r²SCAN predicts that Pb substituting for Ga (site 1 of 3) in Y2RhNi3Ga4 in C222 (1 in 12) has a unit-cell parameter a of 5.811 Å, a cell length b of 5.809 Å, a unit-cell edge length c of 9.890 Å, a mean dopant–neighbour distance over the 4 closest atoms of 2.563 Å and a relative variation of the volume per atom of 2.205 %.
Stillinger-Weber (force field) predicts that Cd8Te3Se4S in No. 8 has a volume of 29.6 Å³ per atom.
PBEsol predicts that TaAsSe in No. 71 has a volume of 18.4 Å³ per atom.
r²SCAN gives Mn_Ni in ScNi6Si6 in No. 162 (1/18 substitution) a unit-cell parameter a of 4.912 Å, a unit-cell edge length c of 7.550 Å, a mean dopant–neighbour distance over the 10 closest atoms of 2.429 Å and a relative variation of the volume per atom of 0.145 %.
PBEsol gives the Au6Cu5 (001) surface in No. 71 (11.8 Å thick film) a N(E) within ~0.2 eV of EF of 0.286 states/eV per atom.
r2SCAN+D3(BJ) gives Cl_O in Nb2O2F3 in No. 15 (1/8 substitution) (remark: doubtful: it includes the strain energy of another functional's geometry) a substitutional energy of 3.70 eV.
MACE-MPA-0 (machine-learned potential) predicts that Sn_Te× (5-fold site) in Cs2PbSn2Te4 in No. 12 (27-atom supercell, referenced to the pure elements) has a formation energy E_f of 1.84 eV.
r²SCAN gives Bi_Sn in HfNi6Sn in No. 123 (1/4 substitution) (remark: doubtful: the average over energy may be far from the value at the Fermi level itself, and can even change the other way) a N(E) within ~0.4 eV of EF of 0.472 states/eV per atom.
HSE06 gives V_Zr× (site 2 of 2) in Hf4Zr3C7 in No. 166 (supercell of 42 atoms) a N(E) within ~0.4 eV of EF of 0.219 states/eV per atom.
MS-B86bl predicts that the MoNi2Al (110) surface in No. 123 (3.8 Å thick film) has a calculated Eg of 0.00 eV.
HISS gives Al_Hg in Cs2HgF5 in No. 123 (1/4 substitution) (remark: doubtful: the cells may differ in a second way, such as a distortion that only some of them made, so their differences needn't come from the stated change) a N(E) within ~0.4 eV of EF of 0.180 states/eV per atom.
r²SCAN predicts that P substituting for N (next to 1 Al and 3 Ga) in InGa5Al2N8 in P-4m2 (1 in 16) has a substitutional energy of 2.10 eV.